Simulation summary

Formula; Space group; System; Theory; Result
Mg4SnSb; P4/mmm; 119Sn Mössbauer spectrum; DFT (r2SCAN); "δ(Sn) relative to CaSnO3 or SnO2 1.71 mm/s; electric quadrupole splitting at the tin nucleus -0.09 mm/s; main component V_zz of the EFG tensor at Sn 1.09 ×10²¹ V/m²; η of the EFG at Sn 0.00"
telluronevskite (Bi3TeSe2); -; -; r²SCAN+rVV10; "G 19.1 GPa; Young modulus 48.3 GPa; Poisson's coefficient ν 0.26; mass per unit volume 7.97 g/cc; bulk modulus under hydrostatic loading 30.7 GPa; universal anisotropy 2.1"
Ru2TaAl; P4/mmm, No. 123; -; DFT (r2SCAN); "average Bader volume of Ru 20.0 Å^3; average Bader volume of Ta 12.5 Å^3; average Bader volume of Al 5.6 Å^3"
double perovskite Ba2CoReO6; -; -; DFT (r2SCAN); "Curie point temperature 171 K; T_MFA 272 K; Curie–Weiss temperature -344 K"
Cs2NaMnI6; P-3m1, No. 164; -; r²SCAN+U+rVV10; calculated bandgap energy 0.00 eV
Y3Zr3NiTe2; P-62m, No. 189; -; DFT (r2SCAN); "stiffness coefficient c11 140 GPa; stiffness coefficient c12 52.6 GPa; stiffness coefficient c13 49.5 GPa; stiffness coefficient c33 139 GPa; stiffness coefficient c44 65.1 GPa"
Fe2(C2O4)(HPO4)2·4H2O; P2_1/c, No. 14; -; hybrid DFT (HSE06); magnitude of the largest Fe magnetic moment within atomic spheres 4.05 Bohr magnetons
MgMn2O4; Cm; -; r²SCAN+U; formation energy per atom -2.32 eV per atom
LaCu4Zn; F-43m, No. 216; -; DFT (r2SCAN); "imaginary part of the interband dielectric function at 0.5 eV 33; imaginary part of the interband dielectric function at 0.75 eV 36; imaginary part of the interband dielectric function at 1 eV 33; imaginary part of the interband dielectric function at 1.25 eV 33; imaginary part of the interband dielectric function at 1.5 eV 27; imaginary part of the interband dielectric function at 2 eV 28"
Co2IrAl4; R-3m; 193Ir Mössbauer spectrum; DFT (r2SCAN); Ir isomer shift relative to Ir metal 0.15 mm/s
Tl2CdSnSe4; I-42m, No. 121; -; r²SCAN+rVV10; "first-neighbor distance r(Sn–Se) 2.55 angstrom; first-neighbor distance r(Cd–Se) 2.69 angstrom; first-neighbor distance r(Tl–Se) 3.38 angstrom"
La2Rh5Ga4; Fmmm; -; DFT (r2SCAN); "first-neighbor distance r(Rh–Ga) 2.44 angstrom; first-neighbor distance r(La–Ga) 3.27 angstrom"
cesium dihydrogen phosphite; P2_1/c, No. 14; -; DFT (r2SCAN); "electron effective mass at 26° from [101] 1.8 m_e; m_e*[010] 4.0 m_e; electron effective mass at 3° from [10−1] 5.5 m_e"
Y5Co2Te2; Cmcm, No. 63; -; r²SCAN+rVV10; "per-atom electron population of the occupied Y(4d) states 2.1; occupied Y 4d band center relative to the Fermi level -2.03 eV; per-atom electron population of the occupied Co(3d) states 7.8; occupied Co 3d band center relative to the Fermi level -2.27 eV; per-atom electron population of the occupied Te(5s) states 1.7; occupied Te 5s band center relative to the Fermi level -12.47 eV"
Rh2Pt6Zn; C2/m; -; DFT (r2SCAN); "Rh-4d N(E_F) per eV per Rh atom 1.73; Pt-5d N(E_F) per eV per Pt atom 0.96; Zn-3d N(E_F) per eV per Zn atom 0.018"
NiPt; P1, No. 1; -; DFT (r2SCAN); "worst-axis resistivity scaling figure of merit ρ_0 × λ 12.4 ×10⁻¹⁶ Ω m²; spin polarisation of the current 49 %"
HfZr2NbO; P4/mmm; -; DFT (r2SCAN); "reflectivity (450 nm) 53 %; reflectivity (550 nm) 58 %; reflectivity (633 nm) 60 %; reflectivity (650 nm) 60 %"
MnAu6In; C2/m, No. 12; -; DFT (r2SCAN); "plasma energy 6.70 eV; r.m.s. Fermi speed 9.81 ×10⁵ m/s; electrical resistivity times electron MFP 11.5 ×10⁻¹⁶ Ω m²; plasma frequency along the direction where it is lowest 6.24 eV; largest principal plasma frequency 7.08 eV; ρ_0λ along the best axis 10.3 ×10⁻¹⁶ Ω m²"
MoFe14Ga; Cmmm, No. 65; -; DFT (r2SCAN); net magnetic moment μ 2.18 μ_B/atom
Y3AgGa3; C2/m, No. 12; -; DFT (r2SCAN); bulk modulus B 76 GPa
SrPt2Ga2; I4/mmm, No. 139; -; DFT (r2SCAN); formation energy per atom -0.90 eV per atom
Nb2Ir2GaBi; I-42d, No. 122; -; DFT (r2SCAN); "ΔE_hull 30 meV per atom; E_coh 5.86 eV per atom; mass per unit volume 12.02 g/cc; formation energy per atom including spin-orbit coupling -0.453 eV per atom"
CaCu4Sb2; R-3m, No. 166; -; DFT (r2SCAN); mass per unit volume 6.96 g/cc
KPbMnBr6; P-31c, No. 163; -; r²SCAN+U+rVV10; "n-type DOS effective mass 0.76 m_e; effective density of states in the conduction band at room temperature 1.7e+19 cm^-3; energy difference from the first conduction band to the next with the same spin 0.00 eV; separation between the spin-up and spin-down conduction band minima 4.10 eV; hole effective mass 10 m_e; hole density-of-states effective mass 10 m_e"